Simulation summary

Formula  Space group  Case  Functional  Remark  Result
a-In–Ga–Zn–O with cation ratio In:Ga:Zn = 2:1:2  -  O atom (bonded to 1 In, 1 Ga and 2 Zn; 3.32 Å from the defect) at interstitial H (charge -1; as a hydroxyl; nearest metals Ga at 2.3 Å, Ga at 2.5 Å, Ga at 2.6 Å, Zn at 2.6 Å and In at 2.6 Å)  DFT (r2SCAN)  not checked against measurements; a learned potential made the glass; metals trap two of the electrons, and in HSE06 such forms are almost never as stable as charge +1; includes a lasting rearrangement of the glass; without the cell's charged background, about 0.2 eV higher per unit of positive charge; with the core hole its sign may differ  ΔE_B(O 1s, initial state) with respect to the pristine-film O average 0.53 eV; initial-state ΔBE(O 1s) vs. the same atom without the defect -0.35 eV
GeAsSe  Pnna  Ru interstitial defect (Ru_i)  hybrid DFT (HSE06)  a lower state may be missing; the guest may have taken a host atom's site; a charge may not be stable; a further charge may be stable; this method missed its lab check  lowest stable charge state -2 e
amorphous SiBCN containing 8 atomic percent hydrogen (modeled as Si28B24N54C8H10)  -  reaction B-C + HBr → B-Br + H-C of one molecule with one B-C bond, single typical site: bond length 1.57 Å, B under attack with 2 N and 1 C neighbors, departing C with 2 B and 2 Si neighbors at 108°, 113° and 114° to the bond  rev-vdW-DF2 on r2SCAN+rVV10 geometries  not checked against measurements; the glass is a bond-switching model; this glass's gap and easiest reactions may be those of defects  energy of the pre-reaction complex relative to the gas-phase molecule and the bare glass 2.09 eV
W(110)-(2×1)-O (0.5 ML, threefold hollow sites) after adsorption of 10.6 Cl atoms/nm²  -  removal of one surface atom as WO2Cl2(g), 1.13 nm² supercell  RPBE//r2SCAN+rVV10  not checked against measurements; a rebuilt layer, which a real surface needn't reach; an upper bound  ΔE_rem (minimum over sites found, any ligands supplied by the surface) 1.15 eV
CpCo(CO)2/purge/SiH4/purge sequence for thermal CoSi ALD on the Co/Si-terminated CoSi(100) substrate  -  doses: 10 Pa for 2 s then 100 Pa for 10 s, with 5 s purges  a mean-field microkinetic model on r2SCAN+rVV10//rev-vdW-DF2 (worse than guessing on published processes)  this model missed its lab check; growth from the precursor alone may be false; the model has no sink for the precursor's carbon, so any that stays limits growth; the slab's lower magnetic state isn't used; no growth of CoSi; that may be false, as this functional puts deposition too far uphill  net per-cycle Co growth at 100 °C 0.00 atoms/nm²; net per-cycle Si growth at 100 °C 0.00 atoms/nm²
In2O3 (Ia-3) with Bi on 6.25% of the In sites (1.9×10²¹ cm⁻³)  -  periodic array of neutral dopants, site beside 6 O, at the undoped r2SCAN lattice, site symmetry -3, no spin-orbit coupling  LAK on r2SCAN geometries  not checked against measurements; another form is close in energy, and other methods may prefer it; the conduction band edge is ill-defined  ΔE_C on doping, lowest sublevel of the split edge -1.377 eV; spectral weight of the lowest level of the split conduction band edge 44 %; shift of the second-lowest split CBM level upon doping 0.791 eV; spectral weight carried by the second-lowest level arising from the conduction-band-edge splitting 53 %
4H-SiC  P63mc  Mg on Si's site next to N on C's site, in its lowest form at each charge  DD-r2SCAN  not checked against measurements  relaxation volume in charge state 0 4.2 Å³; formation energy sensitivity to equibiaxial tensile strain in the (001) plane for the defect with charge 0, ∂E_form/∂ε -121 meV/%; rate of change of the formation energy with uniaxial-stress tensile strain along [100], q = 0, lowest value over orientations -82 meV/%; maximum ∂E_form/∂ε over orientations, uniaxial tension along [100] with lateral relaxation, charge state 0 -4 meV/%
rhombohedral LaAlO3  R-3c  interstitial Ag, with the pure elements as reservoirs  hybrid DFT (HSE06)  a lower state may be missing; not checked against measurements  defect formation energy E^f for a mid-gap Fermi level 8.11 eV; most stable charge state with the Fermi level at midgap 1 e; formation energy (charge +3, Fermi level at VBM) 2.82 eV; formation energy (charge +2, Fermi level at VBM) 3.79 eV; formation energy (charge +1, Fermi level at VBM) 5.37 eV
gas-phase dissociative ionization e⁻ + Sc(NH2)(OEt)2 → Sc(OEt)2 + NH2⁺ + 2 e⁻  -  -  ωB97M-V//ωB97X-D3(BJ)  not checked against measurements  thermochemical reaction threshold ΔE(0 K) 15.37 eV
amorphous In-Ga oxide (In:Ga = 1:2)  -  In atom (bonded to 6 O at 2.09 to 2.36 Å), defect-free, quenched sample 8  DFT (r2SCAN)  such values missed their lab check, which had only other elements; a learned potential made the glass  indium-115 quadrupolar coupling C_Q -180 MHz; EFG asymmetry parameter η 0.54
amorphous In-Zn-O with In:Zn = 1:1  -  O atom (bonded to 1 In and 3 Zn at 1.95 to 2.14 Å), quenched, defect-free, sample ID 6  DFT (r2SCAN)  such values missed their lab check; a learned potential made the glass  ¹⁷O quadrupole coupling constant (C_Q) 1.50 MHz; EFG asymmetry parameter η 0.77
a free-standing (101) film of 6 cation layers cut from tetragonal (P42/nmc) HfO2  -  indexed on a 3.6 × 3.6 × 5.2 Å cell, with 2 H2O taken up on each face, doped with 2 La for Hf and 1 O vacancy per 45 Å² cell, dopants in the second cation layer at the face with the lower vacuum level before doping  r2SCAN on r2SCAN+rVV10 geometries  not checked against measurements; sensitive to the arrangement of H  dopant-induced change in the vacuum energy difference across the slab (surface with higher E_vac before doping minus the opposite surface) 0.20 eV
diamond-cubic Ge  -  Li interstitial defect (Li_i), defect charge +1, -43m point symmetry, lattice constant taken from experiment  DFT (PBEsol)  -  mean Li–Ge distance over 4 neighbors of the defect Li atom in a 64-site cell with one k-point 2.537 Å
N dangling bond (backed by two Si) near the interface of Si2N2O on Si(001)  -  4.7 Å into the amorphous Si2N2O from interface 2, total charge 0, reaction: N• + H2 → N-H + H  DFT (r2SCAN)  one path at one site in one model; the released atom ends up bonded, not free; not checked against measurements  activation energy for the reverse reaction, E_a,r 1.02 eV
unsaturated bond on a Ga atom bonded to three N atoms, close to the interface of SiO2 on the polar faces of GaN  -  0.7 Å into the GaN from interface 1, the Ga face, (0001), of GaN against SiO2, total charge 0, reaction: among the atoms of Ga-H + NH3, a step that breaks Ga-H and N-H and forms Ga-N and H-H  RPBE  one path at one site in one model; not checked against measurements  reactant-state energy measured from the neutral passivated site and a gas-phase NH3 molecule at infinite separation -0.72 eV; final-state energy E_FS measured from the neutral passivated site and gas-phase NH3 at infinite separation 0.46 eV
N out-diffusion at the Si/Ti-terminated (131) face of C54-type TiSi2  -  axes a < b < c, the most weakly bound atom of an adsorbed layer of 5.4 N atoms/nm² (4 per cell), with the others left on the surface, from its most stable site 2.15 to 4.3 Å deep to that up to 2.15 Å deep  BEEF-vdW + harmonic transition-state theory on rescaled rev-vdW-DF2 geometries and vibrations  not checked against measurements  log₁₀(k/s⁻¹) at 200 °C -0.5; log₁₀(k/s⁻¹) at 300 °C 1.9; log₁₀(k/s⁻¹) at 400 °C 3.6
hydroxylated monoclinic HfO2(001), with 7.6 bridging OH per nm²  -  surface O atom (bonded to 2 Hf, and to Hf of the adsorbate; level with the adsorbate-free surface's top heavy atom) beside reacted HfCp(NMe2)3 (turned into C11H24HfN3 (with H from the slab, on Hf and O)), coverage 0.95 per nm²  HSE06 ΔSCF on r2SCAN+rVV10 geometries  its lab check passed, but had no case like this; other products may be lower  BE(O 1s) relative to E_vac of the surface prior to adsorption (single-line experimental calibration) 535.22 eV; binding energy offset of the oxygen 1s photoemission peak from the substrate's own peak -0.09 eV
wurtzite GaN  -  Ta-for-Ga substitution (Ta_Ga), charge +1, spin 1/2, about Cs symmetry, nucleus: N with 3 Ga at 1.98 Å and 1 Ta at 2.05 Å, 2.05 Å from the atom with the most spin  PBEsol on HSE06 geometries  -  ¹⁴N Fermi contact hyperfine constant 0.47 MHz; axial part b of the ¹⁴N hyperfine interaction (A∥ = a_iso + 2b) 0.99 MHz; quadrupolar coupling constant C_Q for nitrogen-14 -0.95 MHz; atomic spin population (Voronoi partitioning) 0.038 electrons
H-covered diamond(111) with one H per top C site  -  ordered monolayer of the alkyne C12H5F17 (C-H* + R-C≡CH → C-CH=CHR*, R = 1H,1H,2H,2H-perfluorodecyl), Γ = 3.04 molecules nm⁻², 1/cell  optB88-vdW on rev-vdW-DF2 geometries  this kind of calculation missed its lab check; such changes were mostly too negative  ΔΦ (vacuum level shift, no band bending) 0.54 eV
InF3(01-12)  -  ligand transfer F* + SiHCl(CH3)2 → H* + SiFCl(CH3)2, which hands H to a top In atom (originally bonded to 6 F), 1.17 nm² cell  r2SCAN+rVV10  not checked against measurements; other bonds change too  energy change of reaction, separated reactants to products after desorption -0.11 eV; reaction energy before product desorption, relative to the separated reactants -1.03 eV; product desorption energy 0.92 eV
β-Si3N4(0001) surface with 6.0 NH2 groups and 6.0 NH groups per nm²  -  etch step (*N)2(*NH)Si(OCH3) + HCl(g) → (*N)2(*NH)SiCl + CH3OH(g) (HCl replacing OCH3), cell area 1.50 nm²  r2SCAN+rVV10  the saddle may be that of another motion; charges from the smooth valence density  q_Bader(reacting Si) at the TS 2.93 e; q_Bader(reacting O) at the TS -1.25 e; q_Bader(reacting Cl) at the TS -0.77 e; q_Bader(reacting H) at the TS 0.65 e
beta-Ga2O3  -  pair made of a Ca-for-Ga substitution and the Ga self-interstitial (Ca_Ga–Ga_i), charge +1, spin 1/2, on the Ga site with 6 O at a mean 2.00 Å, about C1 symmetry, nucleus: O with 3 Ga at 1.84 to 1.94 Å, 2.91 Å from the atom with the most spin  hybrid DFT (HSE06)  this charge is never the stable one  ¹⁷O principal hyperfine coupling constant (smallest in magnitude) -76.0 MHz; ¹⁷O A-tensor eigenvalue of intermediate magnitude -76.1 MHz; ¹⁷O A-tensor eigenvalue of largest magnitude -117 MHz; core contribution to the ¹⁷O Fermi contact term 9.87 MHz
gaseous Lu(hmds)(C10H9)2 (C10H9 has SMILES Cc1cc2cccc[c-]2c1)  -  corresponding to a hypothetical crystal of space group P21/c with a primitive cell of 4 formula units, packed as in the Gd analogue  rev-vdW-DF2  -  dipole moment 1.17 D; mean bond length ⟨d(Lu–N)⟩ 2.158 Å; mean bond length ⟨d(Lu–C)⟩ 2.621 Å
gaseous Co(OAc)2  -  name: bis(acetato)cobalt  binary-encounter-Bethe (BEB) theory on Hartree-Fock orbitals with an ωB97M-V threshold  not checked against measurements; its ionization threshold is unsure; Hartree-Fock's electronic state differs from DFT's, so it's rougher  electron collisional ionisation rate coefficient in a Maxwellian plasma with kT_e = 2 eV 1.1e-16 m³/s; electron collisional ionisation rate coefficient in a Maxwellian plasma with kT_e = 3 eV 1.3e-15 m³/s; electron collisional ionisation rate coefficient in a Maxwellian plasma with kT_e = 5 eV 1.2e-14 m³/s